First-principles data

r2SCAN gives Ba₆HfO₈ (Fm3̄m, no. 225) an a of 10.76 Å, a density of 6.025 g/cm³, an average nearest-neighbor distance ⟨dNN⟩ of 2.435 Å, a minimum first-shell distance around Ba of 2.690 Å and a maximum first-shell Ba–neighbour separation r_max of 2.745 Å.
LDA gives Ag₂CdThTe₄ (P2/m, no. 10) (remark: doubtful: the gap is so narrow that the bands may be crossed or inverted) a calculated lowest direct band-gap energy E_dir of 0.600 eV.
MACE-MPA-0+D3(BJ) (machine-learned potential) predicts that Hg₂WO₄ (C2/c, no. 15) has a volume per atom of 16.6 A^3/atom.
r2SCAN predicts that MgLa₂YN (P4/mmm, no. 123) has a density of states N(E) averaged over approximately EF ± 0.2 eV of 1.102 states/eV per atom.
HSE06 gives ZnMoF6 (R-3) a calculated band gap of 2.30 eV.
TM gives PtPdCu2 (Fm-3m) a volume per atom of 13.1 A^3/atom.
HSE06 predicts that YPt₂Ag (I4/mmm, no. 139) has a density of states N(E) averaged over approximately EF ± 0.2 eV of 0.231 states/eV per atom and an average vF of 8.612 10⁵ m/s.
r2SCANh predicts that CsRhS₂ (R3̄m, no. 166) has a calculated lowest direct band-gap energy E_dir of 2.185 eV.
PBEsol predicts that ZrCoNiGa (Imm2, no. 44) has a density of states N(E) averaged over approximately EF ± 0.4 eV of 0.850 states/eV per atom, a spin polarization P close to the Fermi level of -2.93 % and a maximum local spin moment of 0.230 Bohr magnetons.
HSE06+D3(BJ) gives HfTi₂S₅Se (P3m1, no. 156) (remark: doubtful) a calculated lowest direct band-gap energy E_dir of 0.503 eV.
MACE-MPA-0 (machine-learned potential) predicts that Li2CdSnBr6 (R3) (+1.5% biaxial strain in the (10-10) plane, other dimensions held) has a wavenumber of the lowest-lying optical phonon at the Brillouin zone centre (negative if imaginary) of 32.47 cm-1.
OFR2 predicts that WSi (P4/nmm, no. 129) (-1% axial strain in the [100] direction) has a volume per atom of 13.9 A^3/atom.